First-principles data

crystal & space group & system & method & result \\
\hline
Ti8ON4 & P-4m2 & - & r²SCAN & high-energy cut-off of the phonon spectrum 82 meV \\
Ca3Zn3Te2O12 & Ia-3d & at 300 K & r²SCAN & κ_lat 4.2 W/m·K; lattice thermal conductivity κ_pure of isotopically pure material 4.5 W/m·K; lattice thermal conductivity including grain-boundary scattering (100 nm grains) 2.6 W/m·K; thermal diffusivity α (lattice only) 1.7 mm²/s; constant-volume volumetric heat capacity ρc_v 2.55 MJ/(m³ K); heat-capacity-weighted anharmonic linewidth (% of frequency) 2.1 \\